Computed values

Formula & Symmetry & Case & Theory & Remark & Result \\
\hline
gas-phase protolysis Pt(CH3)(cod)Cl + HCl → Pt(cod)Cl2 + CH4 & - & cod: 1,5-cyclooctadiene & ωB97X-D3(BJ) & - & reaction entropy at 298 K and 1 bar -14.6 J/(mol K); zero-point contribution to the reaction enthalpy 7.7 kJ/mol \\
GaN, layered hexagonal, buckling suppressed by constraint, In dopant on 16.7% of cation sites & - & clamped to the wurtzite phase's (0001) plane at +2% biaxial strain, one quasi-random Ga40In8N48 cell & r2SCAN+rVV10 & not checked against measurements & lattice constant a 3.301 Å; lattice constant c 4.952 Å \\
Zr & P63/mmc & Li migration by the interstitial mechanism & optB86b-vdW on r2SCAN geometries & not checked against measurements & solution energy at the highest saddle (against bulk Li) 2.50 eV \\
HfZrO$_4$ & Cmmm, #65 & In$_{\mathrm{Hf}}$ & r2SCAN with HSE06 band edges & this method missed its lab check & highest stable charge 1 e \\
Ga-Zn-O in the amorphous phase (Ga:Zn at. ratio 2:1) & - & Zn atom (bonded to 5 O; 3.75 Å from the defect) at an O vacancy (charge +2; the missing O was bonded to 3 Ga and 1 Zn; nearest metals Ga at 2.4 Å, Ga at 2.4 Å, Ga at 2.5 Å, Zn at 2.7 Å and Zn at 3.0 Å) & r2SCAN & such values missed their lab check; a learned potential made the glass; includes a lasting rearrangement of the glass; the sign means little, as η is near 1 & quadrupole coupling C_Q of ⁶⁷Zn -23.8 MHz; field-gradient asymmetry η 0.91 \\
the aqueous equilibrium [Sn(H2O)5]²⁺ + I⁻ ⇌ [SnI(H2O)5]⁺ & - & - & r2SCAN-D4/SMD//B3LYP-D4 with no outer waters & the same calculation in ωB97M-V/SMD missed its lab check; the method's mean absolute error on like measurements is 10.1 log units; a structure keeps a stray imaginary mode & log10 of the binding constant at 25 °C 4.5 \\
reaction Ru(C2H5)Cp(CO)2* + H* → RuCp(CO)2* + C2H6* on Ru(10-15) precovered with 11.8 H per nm² & - & 1.69 nm² cell & optB88-vdW//rev-vdW-DF2 & the same calculation in rev-vdW-DF2 missed its lab check on clean surfaces' barriers & activation barrier from the separately adsorbed reactants 1.06 eV \\
reaction RhO(MeCp)* → RhO* + (MeCp)* on Rh(100) & - & - & rev-vdW-DF2 & this method missed its lab check; a bond is so stretched that an adsorbate may be little more than its pieces & activation barrier from the adsorbed reactant 0.62 eV \\
amorphous HfO2 with 6.7 OH per nm² & - & band of the O-H stretch of weakly hydrogen-bonded OH bonded to two Hf (the lower in wavenumber of 2 such; one mode per cell) at the reacting site after the step O-H* + HfCl4 → O-HfCl3* + HCl, 1.2 nm² cell & PBEsol & not checked against measurements; one small patch, and a learned potential made the glass; the product may have lower forms; rough, from few k-points & infrared intensity (per cell, summed over both in-plane directions) 550 km/mol \\
CaF2 & Fm-3m & O on F's site, net spin 1 μB at charge +2 and 0 μB at charge +1 & HSE06 & such energies were too low in their lab check & vertical emission energy if radiative (electron capture at charge +2) 5.97 eV; vertical photoionization energy (hole release from charge +2) 3.47 eV \\
hydroxylated α-cristobalite SiO$_2$(101) (single silanols, 4.9 OH/nm²) & - & reaction Zn-O-H* + InMe3 → Zn-O-InMe2* + CH4 (next cycle's ligand exchange; following O-H* + ZnMe2 → O-ZnMe* + CH4 and then O-ZnMe* + H2O → O-Zn(OH)* + CH4; the grafted Zn is bonded to one O and one OH of the surface), 1.63 nm² cell & rev-vdW-DF2//r2SCAN+rVV10 & not checked against measurements; other bonds change too & reaction energy (from the separated reactants to the separated products) -1.62 eV; reaction energy (from the separated reactants to the adsorbed products, before desorption) -1.71 eV; desorption energy of the gaseous product 0.09 eV \\
GaN(0001) with 75% of the surface Ga atoms terminated by NH$_2$ and 25% by NH$_3$, after adsorption of 1.9 HF/nm² & - & 1.05 nm² cell & HSE06//r2SCAN+rVV10 & the polar slab has an unscreened field & highest occupied level of the slab's upper half (relative to vacuum) -5.57 eV; lowest unoccupied level of the slab's upper half (relative to vacuum) -1.34 eV \\
the aqueous cleavage of the Si-Si bond of SiH3-SiH3 (a cluster model of silicon) by HF2⁻ & - & 1 further explicit water, etchant at 1 mol/L, associative path & DLPNO-CCSD(T)/CBS//B3LYP-D4 plus ωB97M-V/SMD solvation & this method missed its lab check; the change with temperature is unreliable; with so few waters the barrier may be far off & log10 of the Eyring rate per bond in s⁻¹ (80 °C, 1 mol/L of etchant) -4.0 \\
In-Zn-O in the amorphous phase (In:Zn at. ratio 5:1) & - & In atom (bonded to 6 O at 2.12 to 2.36 Å), defect-free, quenched sample 3 & r2SCAN with semicore states & such values missed their lab check, which had only other elements; a learned potential made the glass; the sign means little, as η is near 1 & quadrupole coupling C_Q of ¹¹⁵In 105 MHz \\
reaction 1/2 [Cu(Me-amd)]2(g) → Cu(s) + CH3CHNCH3(g) + HCN(g) + 1/2 H2(g) & - & Me-amd: N,N'-dimethylacetamidinate & CCSD(T) with measured sublimation enthalpies & - & reaction enthalpy at 298 K 1.34 eV \\
the gas-phase ion-pair formation e⁻ + SeMe(NEt2) → Se(NEt2)⁺ + CH3⁻ + e⁻ & - & - & CCSD(T)//ωB97X-D3(BJ) & not checked against measurements & thermochemical threshold energy at 0 K 9.55 eV \\
o-Hf$_{0.5}$Zr$_{0.5}$O$_2$(100) on a-Al$_2$O$_3$ & - & O atom (bonded to 3 Al at 1.77 to 1.85 Å; 2.7 Å from the defect's centre; 2.4 Å into the amorphous Al2O3 from the interface) at an O vacancy (charge -1; spin moment 1 μB; at the interface) in a stack & HSE06 ΔSCF & atoms' shifts narrowly missed their lab check; one small model of the interface; the alloy is an ordered stand-in; the mean of any spin-split line; includes this model's interface dipole & core-level O 1s binding-energy shift (relative to the mean line inside the orthorhombic Hf0.5Zr0.5O2 without the defect) 0.15 eV \\
[Hf(C$_4$H$_3$O$_5$)(OH)$_3$]²⁻ dissolved in water & - & octahedral, singlet, ligand bound by 1 alcohol O and 2 carboxyl O; ligand, in any protonation state: L-malate & ωB97M-V/SMD//B3LYP-D4 with 12 explicit outer waters & - & total intrinsic atomic orbital charge on the outer waters -0.59 e \\
amorphous In-Ga-Zn oxide (In:Ga:Zn = 1:1:2) & - & In atom (bonded to 6 O; 3.91 Å from the defect) at interstitial H (charge -1; as H on metal; nearest metals Zn at 1.6 Å, In at 1.9 Å, Ga at 2.5 Å, Ga at 3.0 Å and Ga at 3.4 Å) & LAK on r2SCAN geometries & such values missed their lab check, which had only other elements; a learned potential made the glass; usually not the lowest form at this charge; includes a lasting rearrangement of the glass & quadrupole coupling C_Q of ¹¹⁵In 128 MHz \\
Fd-3m diamond doped to a level of 1.4×10²¹/cm³ by replacing 0.781% of its C with Ga & - & periodic array of neutral dopants, at the undoped r2SCAN lattice, no spin-orbit coupling & HSE06 on r2SCAN geometries & not checked against measurements; unreliable, as the coarse k-mesh may polarize the carriers falsely; its carriers are neither clearly free nor bound & magnetic moment per dopant 1 μB; magnetic moment on Ga 0.15 μB; magnetic moment on Ga's neighbors 0.30 μB \\
missing silicon atom near the interface of pseudomorphic Si$_{0.5}$Ge$_{0.5}$ on Si(001) & - & 7.5 Å into the Si from interface 1, at a site bonded to 4 Si, Fermi level at the VBM of Si0.5Ge0.5, against Si & r2SCAN & one site in one model; not checked against measurements & formation energy (charge +2) 4.84 eV; formation energy (charge +1) 4.39 eV; formation energy (charge 0) 4.00 eV; formation energy (charge -1) 4.04 eV; formation energy (charge -2) 4.20 eV \\
a shorted capacitor of polar (Pca21) Hf0.5Zr0.5O2 (001) between Ta-ended TaN(111) electrodes & - & 8 cation planes thick, ordered alloy, rock-salt TaN strained to fit the film, abrupt single-domain model, polarization counted from cubic fluorite, with 1 O removed for each outermost cation at its top interface, polarized away from the top interface & LDA on r2SCAN+rVV10 geometries & not checked against measurements; an electrode reconstructed in the reference capacitor; includes any change in the interface's reconstruction & energy change from the stoichiometric interface (relative to O2 at 0 K, uncorrected) 5.20 eV per O removed \\
B substituted at the Ta position in non-crystalline Ta$_{50}$N$_{32}$O$_{18}$ & - & mean over sites & r2SCAN & not checked against measurements; a learned potential made the glass & substitution energy (against bulk B and bulk Ta) 1.26 eV \\
wurtzite AlN alloyed with Mg and Ti at 16.7% and 16.7% of the cation sites, respectively & - & (0001) film at -1% biaxial strain, one quasi-random Al32Mg8Ti8N48 cell, lowest unconstrained path found for polarization reversal in 48 formula units & r2SCAN+rVV10 & - & volume per cation site (at the transition state) 21.91 Å³; c/a ratio (at the transition state) 1.613; calculated band gap (at the transition state) 1.84 eV \\